DFT results

Compound  System  Method  Remark  ε(0/-1) − E_VBM, a-Si3N4 [eV]
regular Si atom (as a self-trapping site) near the interface of SiO2 on Si3N4  5.4 Å from interface 1 in a-Si3N4, coordinated by 4 N  TASK  one site in one model; the carrier is trapped on other atoms nearby; the same calculation in HSE06 missed its lab check  2.86